DFT results

rev-vdW-DF2 predicts that adsorbed NHCHCHNH on Al/Ni-terminated NiAl(110) has a ΔZPE of adsorption of 0.05 eV, a q_ads (Bader) of -1.66 e, an adsorption-induced work function shift Δφ for a surface area of 0.94 nm² per adsorbate of -1.02 eV and a highest-frequency harmonic mode of the adsorbate of 3352 cm-1.